First-principles data

[LAK on r²SCAN geometries] gallium zinc oxide (amorphous, 1 Ga per 2 Zn), O atom (bonded to 1 Ga and 2 Zn; 2.86 Å from the defect) at an O vacancy (charge +2; the missing O was bonded to 1 Ga and 3 Zn; nearest metals Zn at 2.1 Å, Zn at 2.3 Å, Zn at 2.5 Å, Ga at 3.1 Å and Zn at 3.3 Å) (remark: such values missed their lab check; a learned potential made the glass; includes a lasting rearrangement of the glass): NQCC C_Q for ¹⁷O = 5.47 MHz